{"compound": "Al7Hf3Pd2", "space_group": "C2/m", "system": "neutral vacant Hf site (Va_Hf) (16-fold site), 36-atom host supercell, chemical potentials taken from the elemental phases", "method": "AM05", "remark": "doubtful: it includes the strain energy of another functional's geometry", "energy of formation [eV]": 3.80}
{"compound": "Ba3ScZr2O9", "space_group": "P-3m1", "system": "neutral O vacancy (next to 2 Zr), 30-atom cell, from the pure elements", "method": "hybrid DFT (HSE06)", "remark": "doubtful: it includes the strain energy of another functional's geometry", "energy of formation [eV]": -1.13}
{"compound": "MnPt6Y", "space_group": "P4/mmm", "system": "neutral H interstitial (H_i), 32-atom host supercell, chemical potentials taken from the elemental phases", "method": "DFT (r2SCAN)", "remark": "doubtful: it includes the strain energy of another functional's geometry", "energy of formation [eV]": 0.27}
{"compound": "InSSbSe2", "system": "neutral vacant In site (Va_In) in a sheet, 35-atom host supercell, chemical potentials taken from the elemental phases", "method": "hybrid DFT (HSE06)", "remark": "doubtful: it includes the strain energy of another functional's geometry", "energy of formation [eV]": 3.33}
{"compound": "Ti6ZnBi", "space_group": "Pm-3", "system": "neutral Zn-on-Bi antisite, 32-atom cell, from the pure elements", "method": "rVV10", "remark": "doubtful: it includes the strain energy of another functional's geometry", "energy of formation [eV]": -0.72}
{"compound": "Ge2Ni3Pd3Si", "space_group": "P31m", "system": "neutral N interstitial (N_i), 27-atom host supercell, chemical potentials taken from the elemental phases", "method": "r2SCAN+rVV10", "energy of formation [eV]": 3.34}
{"compound": "Al8CuRh2", "space_group": "C2/m", "system": "neutral vacant Rh site (Va_Rh), 33-atom host supercell, chemical potentials taken from the elemental phases", "method": "DFT (PBEsol)", "energy of formation [eV]": 3.69}
{"compound": "Cd7Se6Te", "space_group": "R3m", "system": "neutral Se vacancy (site 6 of 6), 42-atom cell, from the pure elements", "method": "DFT (LDA)", "energy of formation [eV]": 2.77}
{"compound": "C4Mo2NbTi", "space_group": "P-1", "system": "neutral vacant Nb site (Va_Nb), 32-atom host supercell, chemical potentials taken from the elemental phases", "method": "DFT (r2SCAN)", "energy of formation [eV]": 4.29}
{"compound": "HfMgSc14", "space_group": "P4/mmm", "system": "neutral vacant Sc site (Va_Sc) (site 4 of 5), 32-atom host supercell, chemical potentials taken from the elemental phases", "method": "DFT (PBEsol)", "energy of formation [eV]": 1.90}
{"compound": "Cu2Ge4NbV", "space_group": "P4mm", "system": "neutral vacant Cu site (Va_Cu), 32-atom host supercell, chemical potentials taken from the elemental phases", "method": "PET-OMAD-S (machine-learned potential)", "energy of formation [eV]": 0.60}
{"compound": "Ni4YZn8", "space_group": "C2/m", "system": "neutral N interstitial (N_i), 26-atom host supercell, chemical potentials taken from the elemental phases", "method": "optPBE-vdW", "remark": "doubtful: it includes the strain energy of another functional's geometry", "energy of formation [eV]": 0.37}
{"compound": "PtSeTe", "space_group": "P21/m", "system": "neutral Se vacancy, 24-atom cell, from the pure elements", "method": "DFT (PBEsol)", "energy of formation [eV]": 1.77}
{"compound": "InAl2P3", "space_group": "R3", "system": "neutral P vacancy (site 3 of 4), 48-atom cell, from the pure elements", "method": "DFT (LDA)", "remark": "doubtful: it includes the strain energy of another functional's geometry", "energy of formation [eV]": 4.02}
{"compound": "CaN4Sr2W", "space_group": "Pmn2_1", "system": "neutral Sr on the Ca site (Sr_Ca), 32-atom host supercell, chemical potentials taken from the elemental phases", "method": "hybrid DFT (HSE06)", "energy of formation [eV]": 0.27}
{"compound": "Cu4LaP3", "space_group": "P4/mmm", "system": "neutral O interstitial (O_i), 32-atom host supercell, chemical potentials taken from the elemental phases", "method": "DFT (r2SCAN)", "energy of formation [eV]": -1.62}